1. Mg2CuAlTe4 (I-42m): r²SCAN bulk modulus B 45 GPa
2. La3Zn4Si2 (P-62m): GGA-PBEsol bulk modulus B 70 GPa
3. Ba3PtPd8 (R-3m), at the lattice parameters of Ca3PtPd8: r²SCAN bulk modulus B 166 GPa
4. Sr3PbH2 (Cmcm): HSE bulk modulus B 28 GPa
5. lanthanum hexaboride (P4/mmm), at the lattice parameters of PuB6: GGA-PBEsol bulk modulus B 208 GPa; vs experiment: unstrained LaB6 (CaB6 type, Pm-3m): bulk modulus = 173 GPa
6. HfV6P4 (P-6m2), at the lattice parameters of HfCr6P4: MACE-MPA-0 (machine-learned potential) bulk modulus B 330 GPa
7. SnGe9Si2 (P-4m2): GFN1-xTB (tight binding) bulk modulus B 69 GPa
8. AgAl2S4 (P-42m): GGA-PBEsol bulk modulus B 44 GPa
9. Zr3Au3Zn3Al2Ga (P-1): PET-OMat-S (machine-learned potential) bulk modulus B 109 GPa
10. ScSb2O4Cl (P4/mmm): SevenNet-l3i5 (machine-learned potential) bulk modulus B 90 GPa
11. BaRhBiO6 (P-31c): MACE-MPA-0 (machine-learned potential) bulk modulus B 67 GPa
12. Ni2AuIn4 (R-3m): SevenNet-l3i5 (machine-learned potential) bulk modulus B 78 GPa
13. Mn2PtNiN (P4/mmm), at 10 GPa: HSE bulk modulus B 221 GPa
14. Nb2TiMo (P4/mmm): GGA-PBEsol bulk modulus B 178 GPa
15. Sc4GeSe3 (Cmmm): r²SCAN bulk modulus B 83 GPa
16. V10Si6C (P-31m): PET-MAD-S 1.6 (machine-learned potential) bulk modulus B 189 GPa
17. OsTl2 (Fddd): PET-OMAD-S (machine-learned potential) (remark: doubtful) bulk modulus B 77 GPa
18. MgCdTe2 (P4/mmm): DFT-LDA bulk modulus B 58 GPa
19. MoAu8 (I4/mmm): MACE-MPA-0 (machine-learned potential) (remark: doubtful: it relaxed to a cell whose proportions differ from the given one's by over 8%) bulk modulus B 137 GPa
20. Co8Pt (I4/mmm): GGA-PBEsol bulk modulus B 244 GPa
21. BaTl2Se2O8 (R-3m): SevenNet-0 (machine-learned potential) bulk modulus B 13 GPa
22. CdOsCl6 (R-3): SevenNet-0 (machine-learned potential) bulk modulus B 23 GPa
23. MgY2Te4 (R-3m): rev-vdW-DF2 bulk modulus B 30 GPa
24. HfTa2VC3 (R3m): PET-OMat-S (machine-learned potential) bulk modulus B 231 GPa